DFT results

Task: estimate the HSE06 result for Sc3NiZn2(010) (Cmmm) (13.7 Å film) (remark: doubtful).
Answer: D(E) averaged from about 0.2 eV below to about 0.2 eV above EF 0.472 states/eV per atom

Task: estimate the TM result for the (11-20) surface of AgCu6 (R-3) (6.8 Å film).
Answer: D(E) averaged from about 0.2 eV below to about 0.2 eV above EF 0.353 states/eV per atom